Q: What does rev-vdW-DF2 give for tetragonal dihafnium silicide [No. 140] (+2% axial strain in the [110] direction)?
A: The lowest optical phonon frequency at Γ (imaginary shown as negative) is 100.7 cm⁻¹.

Task: estimate the r2SCAN result for TaNbAsP [Pmm2].
Answer: lowest optical phonon frequency at Γ (imaginary shown as negative) 72.46 cm⁻¹

Task: estimate the PBEsol result for YAgS2 [P-3m1].
Answer: lowest optical phonon frequency at Γ (imaginary shown as negative) 30.09 cm⁻¹

Q: What does MEAM (force field) give for trigonal Si₃C [No. 164] (+3% axial strain in the [112̄0] direction)?
A: The lowest optical phonon frequency at Γ (imaginary shown as negative) is -70.77 cm⁻¹.

Q: What does PBEsol give for NbPO5 [P4/nmm]?
A: The lowest optical phonon frequency at Γ (imaginary shown as negative) is 30.36 cm⁻¹.

Q: What does r2SCAN give for SrCaO2 [I41/amd]?
A: The lowest optical phonon frequency at Γ (imaginary shown as negative) is 143.0 cm⁻¹, the average κL at 300 K is 7.772 W m-1 K-1, the lattice contribution to the thermal conductivity normal to the c axis at 300 K is 7.728 W m-1 K-1, the c-axis component of the lattice thermal conductivity tensor at 300 K is 7.860 W m-1 K-1 and the average lattice thermal conductivity of the isotopically pure crystal at 300 K is 7.798 W m-1 K-1.

Task: estimate the r2SCAN result for BaMg2SeS2 [Immm].
Answer: lowest optical phonon frequency at Γ (imaginary shown as negative) 53.61 cm⁻¹, orientationally averaged electronic relative permittivity εr,∞ 4.827 and isotropically averaged refractive index n(λ → ∞) 2.197

Task: estimate the PBEsol result for tetragonal BeZnSn₂As₄ [No. 121].
Answer: lowest optical phonon frequency at Γ (imaginary shown as negative) 66.95 cm⁻¹

Q: What does PBEsol give for hexagonal Zr₄AuAlN₂ [No. 187]?
A: The lowest optical phonon frequency at Γ (imaginary shown as negative) is 61.76 cm⁻¹, the phonon-induced electrical resistivity parallel to the basal plane at 300 K is 40.86 uOhm cm, the c-axis resistivity due to electron-phonon scattering at 300 K is 106.3 uOhm cm, the e-ph coupling constant is 0.526 and the mean free path of electrons at 300 K is 4.034 nm.

Task: estimate the rVV10 result for trigonal HfRe₃S₆Te₂ [No. 156].
Answer: lowest optical phonon frequency at Γ (imaginary shown as negative) 12.27 cm⁻¹

Task: estimate the MACE-MPA-0 (machine-learned potential) result for tetragonal Ir₂CuZn [No. 99] (+0.75% axial strain in the [100] direction).
Answer: lowest optical phonon frequency at Γ (imaginary shown as negative) 105.8 cm⁻¹

Task: estimate the r2SCAN result for Ti3Cu4 [I4/mmm] (+2% biaxial strain in the (001) plane).
Answer: lowest optical phonon frequency at Γ (imaginary shown as negative) 112.7 cm⁻¹

Task: estimate the r2SCAN result for rhombohedral strontium carbonate [No. 160] (-1.5% axial strain in the [0001] direction).
Answer: lowest optical phonon frequency at Γ (imaginary shown as negative) 147.7 cm⁻¹

Task: estimate the PET-OMAD-S (machine-learned potential) result for tetragonal Zr₂As [No. 139] (+2% axial strain in the [001] direction).
Answer: lowest optical phonon frequency at Γ (imaginary shown as negative) 97.92 cm⁻¹

Task: estimate the SevenNet-0 (machine-learned potential) result for rhombohedral Ba₄SrTe₅ [No. 166] (+1.2% axial strain in the [0001] direction).
Answer: lowest optical phonon frequency at Γ (imaginary shown as negative) 27.09 cm⁻¹

Task: estimate the r2SCAN result for rhombohedral lutetium sulfide [No. 148].
Answer: lowest optical phonon frequency at Γ (imaginary shown as negative) 71.58 cm⁻¹, orientationally averaged electronic relative permittivity εr,∞ 5.492, isotropically averaged refractive index n(λ → ∞) 2.344 and birefringence (ne − no) -0.123

Q: What does r2SCAN give for monoclinic YSc₂In₂N₅ [No. 8] (biaxially strained by +3% in the (001) plane)?
A: The lowest optical phonon frequency at Γ (imaginary shown as negative) is 96.54 cm⁻¹, the orientationally averaged electronic relative permittivity εr,∞ is 8.527 and the isotropically averaged refractive index n(λ → ∞) is 2.920.

Q: What does PBEsol give for tolovkite (IrSbS) [P213]?
A: The lowest optical phonon frequency at Γ (imaginary shown as negative) is 105.6 cm⁻¹, the orientationally averaged electronic relative permittivity εr,∞ is 16.71, the isotropically averaged refractive index n(λ → ∞) is 4.088 and the birefringence (ne − no) is 0.000.

Q: What does rVV10 give for hexagonal ScHBrI [No. 186]?
A: The lowest optical phonon frequency at Γ (imaginary shown as negative) is 17.84 cm⁻¹.

Task: estimate the MEAM (force field) result for orthorhombic silicon carbide [No. 44] (under an applied pressure of 10 GPa).
Answer: lowest optical phonon frequency at Γ (imaginary shown as negative) 145.2 cm⁻¹

Q: What does HSE03 give for Heusler ScCo₂Sn (remark: doubtful)?
A: The lowest optical phonon frequency at Γ (imaginary shown as negative) is 154.9 cm⁻¹.

Q: What does r2SCAN give for rhombohedral La₄Mg₃Ga [No. 166] (-1.5% axial strain in the [11̄00] direction)?
A: The lowest optical phonon frequency at Γ (imaginary shown as negative) is 60.47 cm⁻¹.

Task: estimate the HSE06 result for tetragonal YPd₂Ge₂ [No. 139] (+0.5% axial strain in the [100] direction).
Answer: lowest optical phonon frequency at Γ (imaginary shown as negative) 79.02 cm⁻¹

Task: estimate the r2SCAN result for GaGe3C3N [Pm].
Answer: lowest optical phonon frequency at Γ (imaginary shown as negative) 151.1 cm⁻¹, orientationally averaged electronic relative permittivity εr,∞ 7.010 and isotropically averaged refractive index n(λ → ∞) 2.647

Task: estimate the PET-OMAD-S (machine-learned potential) result for orthorhombic TiW₂CN₂ [No. 38].
Answer: lowest optical phonon frequency at Γ (imaginary shown as negative) 127.5 cm⁻¹

Q: What does PET-OMat-S (machine-learned potential) give for tetragonal K₂CdGeSe₄ [No. 121]?
A: The lowest optical phonon frequency at Γ (imaginary shown as negative) is 57.00 cm⁻¹.

Task: estimate the PET-OMat-S (machine-learned potential) result for tetragonal Cu₂AuIn [No. 123].
Answer: lowest optical phonon frequency at Γ (imaginary shown as negative) 59.70 cm⁻¹

Q: What does PET-OMat-S (machine-learned potential) give for orthorhombic Ca₂PdNiZn [No. 44] (biaxially strained by +1.5% in the (001) plane)?
A: The lowest optical phonon frequency at Γ (imaginary shown as negative) is 83.44 cm⁻¹.

Q: What does PBEsol give for tetragonal Nb₃CN₂ [No. 139]?
A: The lowest optical phonon frequency at Γ (imaginary shown as negative) is 126.6 cm⁻¹.

Q: What does PBEsol give for rhombohedral potassium hexafluororuthenate(V) [No. 148]?
A: The lowest optical phonon frequency at Γ (imaginary shown as negative) is 32.68 cm⁻¹.

Q: What does r2SCAN give for double perovskite Ba₂ScSbO₆?
A: The lowest optical phonon frequency at Γ (imaginary shown as negative) is 120.5 cm⁻¹, the average κL at 300 K is 8.742 W m-1 K-1 and the average lattice thermal conductivity of the isotopically pure crystal at 300 K is 8.790 W m-1 K-1.

Task: estimate the PBEsol result for cubic MgPtIn [No. 216].
Answer: lowest optical phonon frequency at Γ (imaginary shown as negative) 141.7 cm⁻¹, e-ph coupling constant 0.306 and mean free path of electrons at 300 K 17.24 nm